Computed values

## orthorhombic Pb3GeSn2 [No. 44], (010) surface, film thickness 20.9 Å
PBE+D3(BJ) results
remark: doubtful: it includes the strain energy of another functional's geometry
surface energy: 0.58 J/m2

## B1 GeC, (001) surface, film thickness 10.9 Å
DFT (LDA) results
remark: doubtful: it includes the strain energy of another functional's geometry
surface energy: 0.99 J/m2

## Pb2OFCl [Cmme], (110) surface, 10.6 Å film
revPBE results
remark: doubtful: it includes the strain energy of another functional's geometry
surface energy: 0.24 J/m2

## L10 PtFe [P4/mmm], (110) surface, 9.5 Å film
MEAM (force field) results
surface energy: 2.76 J/m2

## RuCuAl4 [P4/mmm], (101) surface, 6.7 Å film
DFT (LDA) results
remark: doubtful: it includes the strain energy of another functional's geometry
surface energy: 1.54 J/m2

## GaAlBAs3 [P3m1], (11-20) surface, 9.6 Å film
DFT-PBE results
surface energy: 0.44 J/m2

## monoclinic LaYO3 [No. 12], (001) surface, film thickness 11.4 Å
vdW-DF-C09 results
remark: doubtful: it includes the strain energy of another functional's geometry
surface energy: 1.07 J/m2

## monoclinic ordered In0.25Ga0.75N [No. 8], (010) surface, film thickness 8.2 Å
r²SCAN+D3(BJ) results
remark: doubtful: it includes the strain energy of another functional's geometry
surface energy: 2.00 J/m2

## hexagonal WN [No. 186], (10-10) surface, film thickness 10.0 Å
PET-OMat-S (machine-learned potential) results
surface energy: 0.90 J/m2

## L12 Ni3Fe, (111) surface, film thickness 6.0 Å
EAM (force field) results
surface energy: 1.66 J/m2

## KF [Fm-3m], (001) surface, 8.1 Å film
PBE+D4 results
surface energy: 0.25 J/m2

## orthorhombic ordered GaP0.4As0.6 [No. 44], (100) surface, film thickness 5.9 Å
PET-OMAD-S+D3(BJ) (machine-learned potential) results
surface energy: 1.04 J/m2

## trigonal ordered W0.5Mo0.5N [No. 156], (11-20) surface, film thickness 4.4 Å
DFT-PBEsol results
surface energy: 1.62 J/m2

## hexagonal Ta2VN3 [No. 189], (10-11) surface, film thickness 9.6 Å
DFT-PBEsol results
surface energy: 2.66 J/m2

## PtNiGeSi [Pmn21], (100) surface, 5.3 Å film
DFT-PBEsol results
surface energy: 1.70 J/m2

## monoclinic ordered Cd0.25Zn0.75O [No. 8], (010) surface, film thickness 6.6 Å
DFT-PBEsol results
surface energy: 0.89 J/m2

## tetragonal WSi2 [I4/mmm], (110) surface, 15.9 Å film
DFT-PBE results
remark: doubtful: it includes the strain energy of another functional's geometry
surface energy: 2.33 J/m2

## MgO [Fm-3m], (001) surface, 10.5 Å film
DFT-PBE results
surface energy: 0.95 J/m2
expt.: surface energy = 1.2 J/m² ((001) face, extrapolated to 0 K)

## rock-salt NaI, (110) surface, film thickness 9.1 Å
DFT (r2SCAN) results
surface energy: 0.23 J/m2

## α-KBH4 [No. 216], (001) surface, film thickness 10.0 Å
MACE-MPA-0 (machine-learned potential) results
surface energy: 0.19 J/m2

## tetragonal TiMoN [No. 119], (100) surface, film thickness 4.2 Å
PET-MAD-S 1.6 (machine-learned potential) results
surface energy: 2.10 J/m2

## cotunnite-type CaH2, (010) surface, film thickness 7.1 Å
SCAN results
remark: doubtful: it includes the strain energy of another functional's geometry
surface energy: 0.73 J/m2

## tetragonal ordered Sc0.6Al0.4N [No. 139], (110) surface, film thickness 4.3 Å
optB88-vdW results
remark: doubtful: it includes the strain energy of another functional's geometry
surface energy: 1.39 J/m2

## tetragonal Lu2Pd2Pb [No. 127], (100) surface, film thickness 7.7 Å
DFT (r2SCAN) results
surface energy: 1.25 J/m2

## cubic Mg2Sn, (111) surface, film thickness 3.9 Å
PET-OMat-S (machine-learned potential) results
surface energy: 0.47 J/m2

## CdZnSe2 [P3m1], (11-20) surface, 8.3 Å film
DFT-PBEsol results
surface energy: 0.28 J/m2

## Nb2Mo3 [C2/m], (100) surface, 19.6 Å film
DFT-PBE results
surface energy: 2.86 J/m2

## LuNi2B2C [I4/mmm], (100) surface, 3.4 Å film
DFT-PBE results
remark: doubtful: it includes the strain energy of another functional's geometry
surface energy: 2.35 J/m2

## orthorhombic MnCoP [No. 62], (010) surface, film thickness 6.8 Å
PW91 results
remark: doubtful: it includes the strain energy of another functional's geometry
surface energy: 2.13 J/m2

## hexagonal ordered Ta0.5Nb0.5N [No. 187], (11-20) surface, film thickness 7.4 Å
MACE-MPA-0 (machine-learned potential) results
surface energy: 2.00 J/m2

## tetragonal RuCoNiCu [No. 119], (100) surface, film thickness 7.1 Å
DFT-PBE results
remark: doubtful: it includes the strain energy of another functional's geometry
surface energy: 2.26 J/m2

## InGaNAs [P3m1], (11-20) surface, 3.8 Å film
DFT-PBE results
surface energy: 0.36 J/m2